Simulation summary

At the transition-state theory on optB88-vdW//r²SCAN+rVV10 level, the reaction HfCl4 → HfCl3* + Cl* at a full inhibitor layer of dichlorodimethylsilane (bound by SiMe2Cl2 + H* → SiC2H6Cl* + HCl; 3.3 per nm²) on non-crystalline HfO2 with 6.7 surface OH groups per square nanometer (1.19 nm² cell, gas at 10 Pa) (remark: not checked against measurements; an unconfirmed saddle; one patch of a glass that a learned potential made; with estimated vibrations) shows a log10(k/s⁻¹) from the adsorbed state at 250 °C of -9.6.

At the transition-state theory on rev-vdW-DF2//r²SCAN+rVV10 level, H2 adsorbed on a full inhibitor layer of methanesulfonic acid (bound by MeSO3H → CH3SO3* + ½ H2; 5.9 per nm²) on bare Mo(110) (1.54 nm² cell, gas at 10 Pa) (remark: r2SCAN+rVV10 missed its lab check on layers' densities and losses) shows a log10 θeq of the intact molecule at 250 °C, neglecting reactions of -9.0.

At the rev-vdW-DF2//r²SCAN+rVV10 level, the reaction Mo(cht)(CO)3 → Mo(cht)(CO)2* + CO* (Mo(cht)(CO)3 = tricarbonyl(cycloheptatriene)molybdenum) at a full inhibitor layer of pyridine (bound by pyridine → C5H4N* + ½ H2; 4.5 per nm²) on clean TiN(100) (1.78 nm² cell) (remark: not checked against measurements; from a constrained structure, not a true saddle) shows a ΔE‡ relative to the separated reactants of 6.57 eV and a ΔETS = ETS(with inhibitor) − ETS(without inhibitor), best site on each surface of 7.15 eV.

At the rev-vdW-DF2//r²SCAN+rVV10 level, the reaction Ru(cymene)(chd·H)* + H2 → RuH(cymene)(chd·H)* + H* (with that H on an atom that held the fragment) on O-Ru(cymene)(chd·H)*-decorated amorphous SiO2 (4.1 OH per nm²), made by O-H* + Ru(cymene)(chd) → O-Ru(cymene)(chd·H)* (1.45 nm² cell) (remark: not checked against measurements; a product has no bond to the surface, and might desorb; one patch of a glass that a learned potential made; other bonds change too; the precursor's own reaction is doubtful; the slab has a lower form) shows a ΔEr for forming the adsorbed products from the non-interacting reactants of -0.60 eV.

At the transition-state theory on optB88-vdW//r²SCAN+rVV10 level, the reaction Ru(EtCp)2 → C14H17Ru* + H* (by C-H scission; Ru(EtCp)2 = bis(ethylcyclopentadienyl)ruthenium) at a full inhibitor layer of phenylphosphonic acid (bound by PhPO3H2 → PC6H6O3* + ½ H2; 1.9 per nm²), less one molecule per cell, on Ru(0001) (clean surface) (1.57 nm² cell, gas at 10 Pa) (remark: not checked against measurements; with estimated vibrations) shows an Arrhenius activation energy of the reaction from the adsorbed state at 250 °C of 0.14 eV, a log10(k/s⁻¹) from the adsorbed state at 250 °C of 11.7, a log10 of the reverse rate constant in s⁻¹ at 250 °C of 6.8 and a log10 of the reactive sticking coefficient at 250 °C of 0.0.

At the transition-state theory on rev-vdW-DF2//r²SCAN+rVV10 level, bis(cyclopentadienyl)ruthenium adsorbed on W(110) with a (2×1) overlayer of 0.5 ML O in threefold hollow sites (1.13 nm² cell) (remark: not checked against measurements) shows an activation energy of non-dissociative desorption at 250 °C (Arrhenius) of 0.51 eV, a decadic logarithm of the molecular desorption rate constant in s⁻¹ at 150 °C of 10.0, a decadic logarithm of the molecular desorption rate constant in s⁻¹ at 250 °C of 11.2, a decadic logarithm of the molecular desorption rate constant in s⁻¹ at 350 °C of 11.9 and a decadic logarithm of the molecular desorption rate constant in s⁻¹ at 450 °C of 12.5.

At the transition-state theory on rev-vdW-DF2//r²SCAN+rVV10 level, the reaction Hf(NMe2)4 → C8H23HfN4* + H* (by C-H scission; Hf(NMe2)4 = tetrakis(dimethylamido)hafnium) at a full inhibitor layer of butanoic acid (bound by nPrCOOH → C4H7O2* + ½ H2; 6.1 per nm²), less one molecule per cell, on Cu(111) (clean surface) (1.48 nm² cell, gas at 10 Pa) (remark: not checked against measurements; an unconfirmed saddle; the inhibitors move aside, over an unknown barrier; with estimated vibrations) shows an Arrhenius activation energy of the reaction from the adsorbed state at 250 °C of 2.53 eV, a log10(k/s⁻¹) from the adsorbed state at 250 °C of -14.4 and a log10 of the reactive sticking coefficient at 250 °C of -29.7.